Tl$_{2}$S$_{3}$ (Cc); r²SCAN; magnetic moment 0.00 μB per atom
ZnIn$_{2}$SnO$_{6}$ (Ibca); r²SCAN; magnetic moment 0.00 μB per atom
Pd4Au3Ga (P4/mmm); r²SCAN+rVV10; magnetic moment 0.00 μB per atom
CaBi$_{2}$O$_{5}$ (Pbca); r²SCAN+rVV10; magnetic moment 0.00 μB per atom
GdI$_{2}$Br (C2/m); r²SCAN; magnetic moment 0.00 μB per atom
BaY6Mg2O12 (P-6); r²SCAN; magnetic moment 0.00 μB per atom
KZrSnF$_{7}$ (Pnma); PBE0; magnetic moment 0.00 μB per atom
Y$_{2}$FeCo$_{2}$ (Immm); r²SCAN; magnetic moment 0.00 μB per atom
SnHgCu$_2$Te$_3$Se (Cm); r²SCAN; magnetic moment 0.00 μB per atom
GaSiO3 (C2/c); r²SCANh; magnetic moment 0.00 μB per atom
CuSiON (Cmce); HSE06; magnetic moment 0.00 μB per atom
antiperovskite Ca$_{3}$BiN (Pm-3m); HSE06; magnetic moment 0.00 μB per atom
Mn$_{2}$Pd$_{3}$ (I4/mmm); r²SCAN; magnetic moment 0.00 μB per atom
K$_{2}$Sn$_{3}$O$_{7}$ (Pnma); r²SCAN; magnetic moment 0.00 μB per atom
Mn2AlCr3S8 (R-3m); r²SCAN; magnetic moment 0.00 μB per atom
PdSnAs (P21/c); r²SCAN; magnetic moment 0.00 μB per atom
ZnNiSi2O6 (C2/c); r²SCAN+U; magnetic moment 0.00 μB per atom
InSnS3 (P-31m); r²SCAN+rVV10; magnetic moment 0.00 μB per atom
PbGeS$_{2}$ (R3m); r²SCAN+rVV10; magnetic moment 0.00 μB per atom
Zr$_{3}$Co$_{3}$Al (Cmcm); r²SCAN; magnetic moment 0.00 μB per atom
La2SnTe (C2/c); r²SCAN; magnetic moment 0.00 μB per atom
LiMn$_{2}$(PO$_{4}$)(P$_{2}$O$_{7}$) (C2); r²SCAN (remark: the magnetic order is undecided); magnetic moment 0.00 μB per atom
ordered AlSb$_{0.25}$P$_{0.75}$ (P-43m); HSE06; magnetic moment 0.00 μB per atom
AgHg$_{2}$BSe$_{4}$ (I-4); r²SCANh; magnetic moment 0.00 μB per atom
Ba$_{2}$ReO$_{5}$ (Pnma); r²SCAN; magnetic moment 0.00 μB per atom
Bi4Te2S (R-3m); LDA; magnetic moment 0.00 μB per atom
Ce$_{3}$SbAs$_{2}$ (Immm); r²SCAN+rVV10 (remark: the magnetic order is undecided); magnetic moment 0.00 μB per atom
Tl$_{2}$Te$_{2}$O$_{5}$ (P2$_{1}$/c); r²SCAN+rVV10; magnetic moment 0.00 μB per atom
ZrGa$_{4}$C$_{4}$ (P-3m1); r²SCAN; magnetic moment 0.00 μB per atom
TeSe$_{5}$ (C2); r²SCAN; magnetic moment 0.00 μB per atom
CaCdO$_{2}$ (R-3m); r²SCAN; magnetic moment 0.00 μB per atom
NiMnO$_{2}$F$_{2}$ (Cmmm); r²SCAN+U (remark: the magnetic order is undecided); magnetic moment 0.83 μB per atom